First-principles data

Gd2Co2Si3Ge3 in C2; DFT-PBEsol; E_mix (ref. GdCoSi3 and GdCoGe3, both I4mm): 23.17 meV/atom; Poisson's ratio (Hill): 0.267; polycrystalline longitudinal sound velocity: 5.274 km/s; polycrystalline transverse sound velocity: 2.972 km/s; Debye temperature from elastic constants: 388.1 K